Simulation summary

[HSE06 ΔSCF on r²SCAN geometries] diamond-cubic Ge in Fd-3m, Sb on Ge's site next to a vacancy of Ge, at the measured lattice, charge -3, atom: Ge with 3 Ge at 2.45 to 2.46 Å and 1 Sb at 2.66 Å, 2.7 Å from the defect (remark: such values missed their lab check; one k-point can split like atoms by about 0.3 eV): Ge 2p BE shift vs. pristine crystal = -0.59 eV
[r²SCAN ΔSCF on HSE06 geometries] SiO2 on Si0.75Ge0.25(001) strained to Si, Ge atom (bonded to 3 Si at 2.36 to 2.37 Å and 1 Ge at 2.43 Å; 4.5 Å from the defect's centre; 7.7 Å into the Si0.75Ge0.25 from the other interface) at interstitial H (charge -1; 8.9 Å into the Si0.75Ge0.25 from the interface) in a stack (remark: atoms' shifts narrowly missed their lab check; one small model of the interface; the alloy is an ordered stand-in): ΔEB(Ge 2p) with respect to the mean EB inside the Si0.75Ge0.25 without the defect = -0.30 eV
[PBEsol ΔSCF on HSE06 geometries] pseudomorphic Si0.5Ge0.5 on Si(001), Ge atom (bonded to 1 Si at 2.40 Å and 2 Ge at 2.46 to 2.51 Å; 3.5 Å from the defect's centre; 3.2 Å into the Si0.5Ge0.5 from the interface) at a Ge vacancy (charge -2; 0.7 Å into the Si0.5Ge0.5 from the interface) in a stack (remark: atoms' shifts narrowly missed their lab check; one small model of the interface): ΔBE (Ge 2p, same atom, with defect minus without) = -0.80 eV, Ge 2p core-level shift in the initial-state approximation, with respect to the same atom in the absence of the defect = -0.66 eV, final-state contribution to the Ge 2p core-level shift relative to the same atom without the defect = -0.14 eV
[PBEsol ΔSCF on r²SCAN geometries] wurtzite GaN in P63mc, Al on Ga's site next to Ge on Ga's site, charge +1, atom: Ge with 4 N at 1.88 to 1.89 Å, part of the defect (remark: such values missed their lab check): Ge 2p XPS chemical shift vs. Ge on the Ga site (q = +1) = 0.00 eV
[HSE06 ΔSCF on r²SCAN geometries] monoclinic ZrO2 in P21/c, Ge on Zr's site next to Hf on Zr's site, charge -2, atom: Ge with 3 O at 1.94 to 2.03 Å, part of the defect (remark: such values missed their lab check): Ge 2p XPS chemical shift vs. Ge on the Zr site (q = 0) = -2.28 eV
[PBEsol ΔSCF on HSE06 geometries] GeO2 on (001) germanium, Ge atom (bonded to 3 Ge at 2.48 to 2.54 Å; 4.7 Å from the defect's centre; 2.1 Å into the Ge from the interface) at interstitial H (charge -1; 5.0 Å into the Ge from the interface) in a stack (remark: atoms' shifts narrowly missed their lab check; one small model of the interface): Ge 2p binding energy shift with respect to the average in the interior of defect-free germanium = -0.72 eV, ΔE_init(Ge 2p) relative to the mean binding energy inside the defect-free Ge = -0.73 eV, final-state component of the Ge 2p CLS (vs. defect-free Ge interior average) = 0.01 eV
[r²SCAN ΔSCF] α-Al2O3 in R-3c, Ge on Al's site next to Hf on Al's site, charge 0, atom: Ge with 3 O at 1.87 Å, part of the defect (remark: such values missed their lab check): Ge 2p XPS chemical shift vs. Ge on the Al site (q = +1) = -2.28 eV, Ge 2p initial-state CLS vs. Ge_Al (q = +1) = -1.95 eV, final-state relaxation contribution to the Ge 2p BE shift (reference: Ge on the Al sublattice at charge +1) = -0.33 eV
[HSE06 ΔSCF on r²SCAN geometries] α-quartz GeO2 in #152, V_Ge-P_Ge pair, charge -3, atom: Ge with 5 O at 1.80 to 1.90 Å and 1 Ge at 2.68 Å, 1.9 Å from the defect (remark: such values missed their lab check): Ge 2p BE shift vs. pristine crystal = -2.09 eV
[PBEsol ΔSCF on r²SCAN geometries] wurtzite AlN in P63mc, Ca on Al's site next to Ge on Al's site, charge 0, atom: Ge with 4 N at 1.81 to 1.89 Å, part of the defect (remark: such values missed their lab check): Ge 2p XPS chemical shift vs. Ge on the Al site (q = +1) = -0.61 eV
[PBEsol ΔSCF on HSE06 geometries] HfO2 on (001) germanium, Ge atom (bonded to 1 F at 1.72 Å, 1 O at 1.85 Å and 2 Ge at 2.46 to 2.50 Å; bonded to the added F; 0.6 Å into the Ge from the interface) at a Ge dangling bond (backed by two Ge and one O) with added F (charge 0; 0.2 Å into the amorphous HfO2 from the interface) in a stack (remark: atoms' shifts narrowly missed their lab check; one small model of the interface): ΔBE (Ge 2p, same atom, with defect minus without) = 0.52 eV, Ge 2p core-level shift in the initial-state approximation, with respect to the same atom in the absence of the defect = 0.32 eV, final-state contribution to the Ge 2p core-level shift relative to the same atom without the defect = 0.20 eV